DFT results

* Re2SeTe3 (P-1): DFT-LDA (remark: doubtful: it includes the strain energy of another functional's geometry) formation energy -0.18 eV/atom
* Au4Cu5Zn (C2/m), (010) surface, 7.7 Å film: GAM density of states within about 0.2 eV of the Fermi level 0.315 states/eV per atom
* Cu₂AlTeSe₂ (Cmc2₁), (100) facet, 11.8 Å thick film: r²SCAN calculated band gap 0.00 eV
* Ta₃MoGa₂C₂ (P3m1), (112̄0) facet, 7.7 Å thick film: r²SCAN work function 3.99 eV
* ScTi2Ga4 (I4/mmm), neutral Ga-on-Sc antisite, 28-atom cell: HSE density of states within about 0.4 eV of the Fermi level 0.521 states/eV per atom
* ZrFe3B2 (P6/mmm): HSEsol density of states within about 0.4 eV of the Fermi level 0.434 states/eV per atom, spin polarisation near the Fermi level 9.51 %, largest spin moment on one atom 2.661 μB
* W₂ReO₉ (Cmmm), Re_W (q = 0) defect, 24-atom host supercell: r²SCAN mean outward shift of the defect site's first shell of neighbours -0.019 Å, largest shift of a host atom 0.033 Å
* In₂Al₅P₃As₄ (R3m), Sn_P defect (next to 4 Al), substitution level 1/9: DFT-LDA net spin moment of the cell 0.993 μB, largest spin moment on one atom 0.313 μB
* h-ditungsten trinitride, 2D sheet, 2-layer: vdW-DF3-opt2 work function 7.24 eV
* Mg₂NiAg (Fm3̄m), V_Ni (q = 0) defect, 32-atom host supercell: r²SCAN mean outward shift of the defect site's first shell of neighbours 0.009 Å, largest shift of a host atom 0.052 Å
* Zr₂VS₄Te₂ (Cm), 2D sheet, 2-layer: r2SCAN+D3(BJ) mean distance to the nearest neighbour 2.552 Å, height between the outermost atoms 10.61 Å, mean spacing of the layers 6.692 Å
* AuPd₂InSn₂, thin film exposing the (101̄0) face, film thickness ~12 Å, plane indexed on the ordered lattice: HSE density of states within about 0.2 eV of the Fermi level 0.314 states/eV per atom
* Cs₂CaCl₄ (I4/mmm): WC formation energy -2.46 eV/atom
* Mo₁₀Si₅P (C2): HSE density of states within about 0.4 eV of the Fermi level 0.549 states/eV per atom
* MoO2F2 (Cmcm): r2SCAN+rVV10 volume 12.5 Å³/atom
* PdZnF₆ (R3̄), (112̄0) facet, 10.0 Å thick film: r²SCAN surface energy 0.80 J/m2
* ZrCo₂As₂ (P4/nmm), (100) facet, 7.9 Å thick film: MS0 net magnetic moment 0.30 μB/atom
* GaMoO₄F (P4/nmm): r²SCAN calculated smallest direct gap 3.503 eV
* MgCN₂ (magnesium cyanamide) (P6₃/mmc), (112̄0) facet, 6.5 Å thick film: SCAN+rVV10 (remark: doubtful: it includes the strain energy of another functional's geometry) surface energy 0.91 J/m2
* CaCo₃B₂ (P6/mmm): DFT-LDA density of states within about 0.4 eV of the Fermi level 0.521 states/eV per atom
* Fe₂Co₃Ge (P3̄m1), (101̄0) facet, 3.4 Å thick film: PBEsol+SOC surface energy 2.66 J/m2
* Ta₂O₅ (tantala) (Cmmm): DD-r2SCANH calculated widest gap near the Fermi level 4.343 eV, calculated gap between filled and empty levels 4.343 eV; vs expt.: Ta2O5 (phase not stated): band gap = 4.2 eV (300 K)
* Pd₂Ag₇ (P6̄2m), V_Ag (q = 0) defect (13-fold site), 27-atom host supercell: r²SCAN mean outward shift of the defect site's first shell of neighbours -0.021 Å, largest shift of a host atom 0.071 Å
* Mo4C3Si (Pmm2), neutral Si-on-C antisite (site 3 of 3), 32-atom cell: r²SCAN mean outward shift of the defect site's first shell of neighbours 0.140 Å, largest shift of a host atom 0.171 Å